Computed values

CdZnSn2As4(211) slab (space group I-4); r²SCAN+rVV10; surface formation energy: 0.77 J/m²
Na2PdH4 (space group P4/mmm); r²SCAN; ΔE_f: -0.32 eV per atom
NiMo(BO3)2 (space group R-3), temperature: 300; Boltzmann equation in r²SCAN+U (remark: without scattering by spins); r2SCAN+U direction-averaged lattice thermal conductivity κ_L at 300 K: 17.7 W m⁻¹ K⁻¹; lattice thermal conductivity along the least conductive direction at 300 K (BTE, r2SCAN+U): 15.18 W m⁻¹ K⁻¹; lattice thermal conductivity anisotropy κ_max/κ_min at 300 K (r2SCAN+U, BTE): 1.25
Gd2Y2O4TeF2 (space group R-3m); r²SCAN; magnetic moment per atom: 0.00 μB per atom